Calculated properties

Compound & Symmetry & System & Theory & Maximum host-atom displacement [Å] \\
\hline
Al$_4$Se$_3$S & P3m1 & neutral Se self-interstitial (Se$_{\mathrm{i}}$), periodic cell with 32 atoms & PBE+D3(BJ) & 0.861 \\
AlN & - & neutral H interstitial defect (H$_{\mathrm{i}}$), periodic cell with 48 atoms & r2SCAN & 0.039 \\
GeSi$_3$C$_3$Sn & R3m & neutral Si vacancy (V$_{\mathrm{Si}}$) (site 3 of 3), periodic cell with 32 atoms & PBEsol & 0.403 \\
Hf$_2$Ta$_3$C$_5$ & C2/m & neutral H interstitial defect (H$_{\mathrm{i}}$), periodic cell with 30 atoms & r2SCAN & 0.115 \\